* MnSeO3 (space group Ima2, No. 46): r²SCAN+U E_f -1.39 eV/atom; vs observed: MnSeO3 (amorphous): formation enthalpy = -165.9 kcal/mol (298 K, solution calorimetry)
* AlTaO4 (space group Pnc2, No. 30): DFT (r2SCAN) computed energy band gap 4.15 eV